DFT results

According to r2SCAN meta-GGA, melt-quenched amorphous Cu25Ta7Ti16Zr52 (remark: a learned potential made the glass) has a density of 7.291 g cm⁻³, a mean coordination number of 12.3, a mean nearest-neighbour bond distance of 2.997 Å and a formation energy of 0.0499 eV per atom.

According to r²SCAN+rVV10, glassy Hf0.54Ta0.32Ti0.14O2.16 (remark: a learned potential made the glass) has a density of 8.096 g cm⁻³, a modulus of elasticity of 130 GPa, a ⟨CN_cation⟩ of 6.15, a mean nearest-neighbour bond distance of 2.047 Å and a formation energy of -3.42 eV per atom.

At the r²SCAN+rVV10 level, glassy Ti0.71La0.18Nb0.11O1.965 (remark: a learned potential made the glass) shows a density of 4.638 g cm⁻³, a modulus of elasticity of 117 GPa, a ⟨CN_cation⟩ of 6.19, a mean nearest-neighbour bond distance of 2.089 Å and a formation energy of -3.37 eV per atom.

At the r2SCAN meta-GGA level, amorphous Fe70B20P10 (remark: a learned potential made the glass) shows a density of 7.040 g cm⁻³, a mean coordination number of 11.9, a mean nearest-neighbour bond distance of 2.455 Å and a formation energy of -0.0767 eV per atom.

According to r²SCAN+rVV10, glassy In0.63Al0.37O1.5 (remark: a learned potential made the glass) has a density of 5.651 g cm⁻³, a modulus of elasticity of 117 GPa, a ⟨CN_cation⟩ of 5.19, a mean nearest-neighbour bond distance of 2.040 Å and a formation energy of -2.30 eV per atom.

According to r²SCAN+rVV10, glassy Zr0.62La0.22Ti0.16O1.89 (remark: a learned potential made the glass) has a density of 5.495 g cm⁻³, a modulus of elasticity of 125 GPa, a ⟨CN_cation⟩ of 6.52, a mean nearest-neighbour bond distance of 2.207 Å and a formation energy of -3.66 eV per atom.

According to r²SCAN+rVV10, glassy Ge46In6Se48 (remark: a learned potential made the glass) has a density of 4.925 g cm⁻³, a modulus of elasticity of 34.4 GPa, a mean coordination number of 3.13, a mean nearest-neighbour bond distance of 2.518 Å and a formation energy of -0.160 eV per atom.

According to r²SCAN+rVV10, glassy Ga24Te76 (remark: a learned potential made the glass) has a density of 5.460 g cm⁻³, a modulus of elasticity of 22.7 GPa, a mean coordination number of 2.86, a mean nearest-neighbour bond distance of 2.725 Å and a formation energy of -0.131 eV per atom.

At the r²SCAN+rVV10 level, amorphous Sn58Zn22Hf14In6 oxide (remark: a learned potential made the glass) shows a density of 6.871 g cm⁻³, a modulus of elasticity of 126 GPa, a ⟨CN_cation⟩ of 5.62, a mean nearest-neighbour bond distance of 2.069 Å and a formation energy of -2.02 eV per atom.

At the r²SCAN+rVV10 level, glassy Bi0.53Zr0.38Ta0.09O1.78 (remark: a learned potential made the glass) shows a density of 7.485 g cm⁻³, a modulus of elasticity of 74.0 GPa, a ⟨CN_cation⟩ of 5.68, a mean nearest-neighbour bond distance of 2.195 Å and a formation energy of -2.46 eV per atom.

At the r²SCAN+rVV10 level, amorphous In93Sn7 oxide (remark: a learned potential made the glass) shows a density of 6.913 g cm⁻³, a modulus of elasticity of 116 GPa, a ⟨CN_cation⟩ of 5.68, a mean nearest-neighbour bond distance of 2.161 Å and a formation energy of -1.78 eV per atom.

According to r²SCAN+rVV10, glassy Sb16Se84 (remark: a learned potential made the glass) has a density of 4.660 g cm⁻³, a modulus of elasticity of 14.7 GPa, a mean coordination number of 2.22 and a formation energy of -0.000226 eV per atom.

According to a learned potential, amorphous Si45Al30Y25 oxide has a density of 3.209 g cm⁻³, a total atom concentration of 74.65 atoms/nm³ and a ⟨CN_cation⟩ of 4.728.

According to r²SCAN+rVV10, amorphous Si6Se73Te21 (remark: a learned potential made the glass) has a density of 4.432 g cm⁻³, a modulus of elasticity of 12.9 GPa, a mean coordination number of 2.18, a mean nearest-neighbour bond distance of 2.451 Å and a formation energy of 0.0140 eV per atom.

At the r²SCAN+rVV10 level, glassy Sc0.37Hf0.35Zr0.28OxNy (N/(N+O) = 0.12) (remark: a learned potential made the glass) shows a density of 6.528 g cm⁻³, a modulus of elasticity of 155 GPa, a ⟨CN_cation⟩ of 6.09, a mean nearest-neighbour bond distance of 2.124 Å and a formation energy of -3.48 eV per atom.

At the r²SCAN+rVV10 level, glassy In0.38Ga0.33Zn0.29O1.355 (remark: a learned potential made the glass) shows a density of 6.043 g cm⁻³, a modulus of elasticity of 108 GPa, a ⟨CN_cation⟩ of 4.91, a mean nearest-neighbour bond distance of 2.037 Å and a formation energy of -1.80 eV per atom.